First-principles data

LAK with a full core hole on r2SCAN geometries gives an O atom (neighbours In at 2.05 Å (which has 4 O), In at 2.20 Å (6 O), In at 2.45 Å (6 O), In at 2.49 Å (6 O); 2.19 Å from the defect) at an O vacancy (charge +2; the missing O was bonded to 2 In and 2 Zn; nearest metals In at 2.2 Å, Zn at 2.2 Å, In at 2.3 Å, Zn at 2.8 Å and Zn at 3.4 Å) in amorphous indium zinc oxide with an atomic In:Zn ratio of 1:2 (1 eV broadening, energy scale calibrated to ZnO's measured peak) (remark: such values missed their lab check; a learned potential made the glass) an oxygen K-edge photoabsorption onset (defined by σ reaching 0.25 Mb) of 530.11 eV, a center of gravity of the O K-edge absorption from 528 to 548 eV of 537.88 eV, a X-ray absorption peak energy Ep (O K edge, 1st of 2 peaks) of 533.0 eV and a position of the 2nd of 2 oxygen K-edge absorption peaks of 538.4 eV.

r2SCAN with half a core hole gives an O atom (neighbours Ga at 1.88 Å (which has 5 O), In at 2.01 Å (5 O), In at 2.09 Å (6 O)) in a-InGaZnO4 model prepared by cooling at 270 K/ps (defect-free, quenched sample 8, rearranged to a lower form, 1 eV broadening, energy scale calibrated to ZnO's measured peak) (remark: such values missed their lab check; a learned potential made the glass) an oxygen K-edge photoabsorption onset (defined by σ reaching 0.25 Mb) of 531.11 eV, a center of gravity of the O K-edge absorption from 528 to 548 eV of 538.99 eV, a X-ray absorption peak energy Ep (O K edge, 1st of 5 peaks) of 532.4 eV, a position of the 2nd of 5 oxygen K-edge absorption peaks of 535.0 eV, an oxygen K-edge NEXAFS peak position (3rd peak out of 5) of 538.8 eV and a location of the 4th of 5 maxima in the O K-edge absorption cross-section of 540.5 eV.